Simulation summary

formula & space group & system & method & remark & result \\
\hline
tetragonal Cu2 F1 N1 & No. 115 & C_N, with 12.5% carbon & PBEsol & - & near-Fermi-level density of states (DOS, window half-width ≈ 0.4 eV) 0.339 states/eV per atom \\
RuNiPtAl3 & C2/m & - & WC & - & near-Fermi-level density of states (DOS, window half-width ≈ 0.4 eV) 0.385 states/eV per atom \\
monoclinic Mo1 N5 Ti4 & No. 12 & neutral Va_N (next to 2 Mo and 4 Ti), 30-site supercell & r2SCAN & - & near-Fermi-level density of states (DOS, window half-width ≈ 0.4 eV) 0.379 states/eV per atom \\
Ag3Pt & Pm-3m & - & rev-vdW-DF2 & - & near-Fermi-level density of states (DOS, window half-width ≈ 0.4 eV) 0.295 states/eV per atom; mixing energy relative to Ag and Pt in the Fm3̄m structure 25.00 meV/atom \\
monoclinic C1 Ge1 Si2 & No. 6 & - & PBE & - & near-Fermi-level density of states (DOS, window half-width ≈ 0.4 eV) 0.073 states/eV per atom \\
rhombohedral C2 Hf3 N2 Ti1 & No. 160 & Zr_Hf (site 1 of 3), with 16.7% zirconium & r2SCAN & - & near-Fermi-level density of states (DOS, window half-width ≈ 0.4 eV) 0.255 states/eV per atom \\
rhombohedral In1 Mg4 Sb1 & No. 166 & - & PBEsol & - & near-Fermi-level density of states (DOS, window half-width ≈ 0.4 eV) 0.226 states/eV per atom \\
MoTiS3Te & P3m1 & Sb substituting for S (site 1 of 3), 16.7% Sb & PBE+D3(BJ) & doubtful & near-Fermi-level density of states (DOS, window half-width ≈ 0.4 eV) 0.660 states/eV per atom; DOS spin polarization near EF 7.52 % \\
HfWSn2Si4O16 & P-4m2 & neutral Hf-on-Si antisite (site 2 of 3), 24-atom cell & PBEsol & - & near-Fermi-level density of states (DOS, window half-width ≈ 0.4 eV) 0.187 states/eV per atom \\
trigonal Bi1 Cu3 Sn2 & No. 164 & - & r2SCAN & - & near-Fermi-level density of states (DOS, window half-width ≈ 0.4 eV) 0.369 states/eV per atom \\
trigonal Mo1 N4 Ta1 W2 & No. 164 & - & PBE & - & near-Fermi-level density of states (DOS, window half-width ≈ 0.4 eV) 0.424 states/eV per atom \\
monoclinic Ag1 Al2 Cu1 & No. 10 & Ge_Al (next to 2 Ag, 6 Al and 4 Cu), (001) biaxial strain ε∥ = +2.4% (ordered-cell indexing), 6.25% Ge & PBE+D3(BJ) & - & near-Fermi-level density of states (DOS, window half-width ≈ 0.4 eV) 0.332 states/eV per atom \\